r2SCAN predicts that Sc$_{5}$Zn$_{6}$N$_{9}$ (space group R-3m) has a magnetic moment of 0.00 μB/atom.

r2SCAN predicts that VWC (space group Pna21) has a magnetic moment of 0.00 μB/atom.